Simulation summary

According to rev-vdW-DF2, the band of the O-H stretch of weakly hydrogen-bonded OH bonded to Si (one mode per cell) at the reacting site before the step O-H* + SiH2I2 → O-SiH2I* + HI on hydroxylated α-cristobalite SiO2(101) (single silanols, 4.9 OH/nm²) (supercell cross-section 1.6 nm²) (remark: such values missed their lab check in r2SCAN+rVV10) has a harmonic wavenumber of 3540 cm-1.

According to r2SCAN, a complex of In on a lattice site and B on a lattice site in diamond cubic silicon [Fd-3m, #227] (charge 0, C3v symmetry, local vibrational mode: the only one, 2-fold degenerate) (remark: the structure may be metastable in r2SCAN; the ground state's spin is unsure; a nearby empty level may soften the modes too much) has a harmonic wavenumber of 666 cm-1, a harmonic wavenumber (64-site cell, one k-point) of 669 cm-1 and a harmonic wavenumber (¹⁰B in place of ¹¹B at the defect's B) of 692 cm-1.

At the r2SCAN+rVV10 level, the band of the O-C stretch of CH3 bonded to O (mixed with the skeletal bend at Ru bonded to O and 9 Ru; one mode per cell) at the reacting site before the step OMe* + H* → MeOH (earlier: MeOH dissociates at a bond to H) on bare Ru(0001) (1.0 nm² cell) (remark: such values missed their lab check in r2SCAN+rVV10) shows a harmonic wavenumber of 1012 cm-1 and a harmonic wavenumber with D in place of H of 996 cm-1.

According to ωB97X-D3(BJ), gaseous AsO2I⁺ (doublet, cation of: iododioxoarsenic) has a harmonic wavenumber (mode 1 of 6 in ascending order) of 111 cm-1, a harmonic wavenumber (mode 2 of 6 in ascending order) of 183 cm-1, a harmonic wavenumber (mode 3 of 6 in ascending order) of 202 cm-1, a harmonic wavenumber (mode 4 of 6 in ascending order) of 305 cm-1, a harmonic wavenumber (mode 5 of 6 in ascending order) of 755 cm-1 and a harmonic wavenumber (mode 6 of 6 in ascending order) of 1103 cm-1.